Calculations on Pd6AgAl (space group P4/mmm) with r²SCAN yield a volume of 15 Å³/atom.